With transition-state theory on r2SCAN+rVV10, we obtain for the reaction Si2Cl6 → SiCl3* + SiCl3* on bare TiN(100) (1.16 nm² cell, gas at 10 Pa) (remark: this method missed its lab check on sticking probabilities; the adsorbed molecule has a nearly broken bond; with estimated vibrations) a Arrhenius activation energy of the reaction from the adsorbed state (250 °C) of 0.64 eV, a log10 of the prefactor of the reaction from the adsorbed state in s⁻¹ (250 °C) of 12.8, a log10 of the rate constant of the reaction from the adsorbed state in s⁻¹ (250 °C) of 6.7 and a log10 of the forward rate per site in s⁻¹, ignoring the reverse reaction (250 °C) of 4.1.

Calculations on the reaction O-H* + MoO2Cl2 → O-MoO2Cl* + HCl at a full inhibitor layer of trimethoxy(propyl)silane (bound by Si(nPr)(OMe)3 + H* → SiC5H13O2* + CH4O; 2.8 per nm²), less one molecule per cell, on amorphous SiO₂ with 4.1×10¹⁴ OH/cm² (1.45 nm² cell, gas at 10 Pa) with transition-state theory on ωB97M-V//r2SCAN+rVV10 (remark: not checked against measurements; one patch of a glass that a learned potential made; the slab has a lower form; with estimated vibrations) yield a Arrhenius activation energy of the reaction from the adsorbed state (400 °C) of 0.92 eV, a log10 of the rate constant of the reaction from the adsorbed state in s⁻¹ (400 °C) of 6.4, a log10 of the reverse rate constant in s⁻¹ (400 °C) of 7.3, a Arrhenius activation energy of desorption of the gaseous product (400 °C) of 0.32 eV, a log10 of the rate constant of desorption of the gaseous product in s⁻¹ (400 °C) of 12.9 and a log10 of the reaction probability per collision (400 °C) of -4.8.

With transition-state theory on ωB97M-V//r2SCAN+rVV10, we obtain for the reaction O-H* + HfCp(NMe2)3 → O-Hf(C5H5)(NMe2)2* + HNMe2 (HfCp(NMe2)3 = (cyclopentadienyl)tris(dimethylamido)hafnium) at a full inhibitor layer of acetylacetone (enol) (bound by Hacac + OH* → C5H7O2* + H2O; 3.3 per nm²), less one molecule per cell, on amorphous HfO₂ with 6.7×10¹⁴ OH/cm² (1.19 nm² cell, gas at 10 Pa) (remark: not checked against measurements; a surface atom is drawn up, over an unknown barrier; an unconfirmed saddle; one patch of a glass that a learned potential made; with estimated vibrations) a Arrhenius activation energy of the reaction from the adsorbed state (250 °C) of 1.58 eV, a log10 of the rate constant of the reaction from the adsorbed state in s⁻¹ (250 °C) of -4.6, a log10 of the reverse rate constant in s⁻¹ (250 °C) of 9.8 and a log10 of the reaction probability per collision (250 °C) of -16.8.

Calculations on the reaction O-H* + SiMe3Cl → O-SiMe3* + HCl (SiMe3Cl = chlorotrimethylsilane) on amorphous Al₂O₃ with 7.2×10¹⁴ OH/cm² (1.11 nm² cell, gas at 10 Pa) with transition-state theory on rev-vdW-DF2//r2SCAN+rVV10 (remark: this method missed its lab check on sticking probabilities; a lower path may exist; one patch of a glass that a learned potential made; other bonds change too; the slab has a lower form) yield a Arrhenius activation energy of the reaction from the adsorbed state (250 °C) of 0.53 eV, a log10 of the rate constant of the reaction from the adsorbed state in s⁻¹ (250 °C) of 5.8, a log10 of the reverse rate constant in s⁻¹ (250 °C) of 6.3 and a log10 of the reaction probability per collision (250 °C) of -5.4.

With transition-state theory on HSE06-D3(BJ)//r2SCAN+rVV10, we obtain for the reaction CHO2* + H2O → HCOOH + OH* at a full inhibitor layer of HCOOH (bound by HCOOH + NH2* → CHO2* + NH3; 4.3 per nm²) on amorphous Si₃N₄, surface groups: 4.3 NH₂/nm² + 4.3 NH/nm² (1.16 nm² cell, gas at 10 Pa) (remark: r2SCAN+rVV10 missed its lab check on layers' densities and losses; its edge-sharing tetrahedra may be unusually reactive; one patch of a glass that a learned potential made; the slab has a lower form) a Arrhenius activation energy of the reaction from the adsorbed state (250 °C) of 0.69 eV, a log10 of the rate constant of the reaction from the adsorbed state in s⁻¹ (250 °C) of 4.3, a log10 of the reverse rate constant in s⁻¹ (250 °C) of 7.8 and a log10 of the reaction probability per collision (250 °C) of -7.8.

Calculations on the reaction [C5H4N]* + Mo(CO)6 → [C5H4N]Mo(CO)5* + CO at a full inhibitor layer of pyridine (bound by pyridine → C5H4N* + ½ H2; 4.6 per nm²) on bare Mo(110) (1.54 nm² cell, gas at 10 Pa) with transition-state theory on rev-vdW-DF2//r2SCAN+rVV10 (remark: not checked against measurements; a higher saddle may lie on the way; from a constrained structure, not a true saddle; with estimated vibrations) yield a Arrhenius activation energy of the reaction from the adsorbed state (250 °C) of 3.27 eV, a log10 of the rate constant of the reaction from the adsorbed state in s⁻¹ (250 °C) of -22.5, a log10 of the reverse rate constant in s⁻¹ (250 °C) of -4.8 and a log10 of the reaction probability per collision (250 °C) of -36.6.

With transition-state theory on optB88-vdW//r2SCAN+rVV10, we obtain for the reaction [C4H9O3P]H* + MoO2Cl2 → [C4H9O3P]MoO2Cl* + HCl at a full inhibitor layer of butylphosphonic acid (bound by BuPO3H2 + OH* → PC4H10O3* + H2O; 3.4 per nm²) on amorphous MoO₃ with an OH density of 4.1 nm⁻², as a model of native Mo oxide (1.46 nm² cell, gas at 10 Pa) (remark: not checked against measurements; from a constrained structure, not a true saddle; one patch of a glass that a learned potential made; with estimated vibrations) a Arrhenius activation energy of the reaction from the adsorbed state (400 °C) of 0.51 eV, a log10 of the rate constant of the reaction from the adsorbed state in s⁻¹ (400 °C) of 9.4 and a log10 of the reaction probability per collision (400 °C) of -3.5.

With transition-state theory on rev-vdW-DF2//r2SCAN+rVV10, we obtain for the reaction [C5H7O2]* + HfCp2Me2 → Me* + [C5H7O2]Hf(C5H5)2Me* (HfCp2Me2 = bis(cyclopentadienyl)dimethylhafnium) at a full inhibitor layer of acetylacetone (enol) (bound by Hacac → C5H7O2* + ½ H2; 2.7 per nm²) on clean W(110) (1.48 nm² cell, gas at 10 Pa) (remark: not checked against measurements; an unconfirmed saddle; with estimated vibrations) a Arrhenius activation energy of the reaction from the adsorbed state (250 °C) of 2.14 eV, a log10 of the rate constant of the reaction from the adsorbed state in s⁻¹ (250 °C) of -10.6, a log10 of the reverse rate constant in s⁻¹ (250 °C) of -2.9 and a log10 of the reaction probability per collision (250 °C) of -24.1.

Calculations on the reaction Hf(NMe2)4 → C8H23HfN4* + H* (by C-H scission; Hf(NMe2)4 = tetrakis(dimethylamido)hafnium) at a full inhibitor layer of ethanethiol (bound by EtSH → C2H5S* + ½ H2; 6.1 per nm²), less one molecule per cell, on bare Cu(111) (1.48 nm² cell, gas at 10 Pa) with transition-state theory on rev-vdW-DF2//r2SCAN+rVV10 (remark: not checked against measurements; an unconfirmed saddle; with estimated vibrations) yield a Arrhenius activation energy of the reaction from the adsorbed state (250 °C) of 1.40 eV, a log10 of the rate constant of the reaction from the adsorbed state in s⁻¹ (250 °C) of -3.6 and a log10 of the reaction probability per collision (250 °C) of -17.7.

With transition-state theory on optB88-vdW//r2SCAN+rVV10, we obtain for the reaction benzotriazole → C6H5N3* (with its ring open) on clean Ru(0001) (1.01 nm² cell, gas at 10 Pa) (remark: r2SCAN+rVV10 missed its lab check on sticking probabilities) a Arrhenius activation energy of the reaction from the adsorbed state (250 °C) of 0.09 eV, a log10 of the rate constant of the reaction from the adsorbed state in s⁻¹ (250 °C) of 12.5, a log10 of the reverse rate constant in s⁻¹ (250 °C) of -0.1 and a log10 of the reaction probability per collision (250 °C) of 0.0.

With transition-state theory on HSE06-D3(BJ)//r2SCAN+rVV10, we obtain for the reaction Cl* + Si2H6 → H* + SiH2(SiH3)Cl on Cl-covered Si₀.₅Ge₀.₅(100)-(2×1) in which both atoms of every dimer carry one Cl each (1.22 nm² cell, gas at 10 Pa) (remark: r2SCAN+rVV10 missed its lab check on sticking probabilities; a lower path may exist; a lower, reacted state exists; one random arrangement of the alloy) a Arrhenius activation energy of the reaction from the adsorbed state (250 °C) of 1.36 eV, a log10 of the rate constant of the reaction from the adsorbed state in s⁻¹ (250 °C) of -2.0, a log10 of the reverse rate constant in s⁻¹ (250 °C) of -0.3 and a log10 of the reaction probability per collision (250 °C) of -14.8.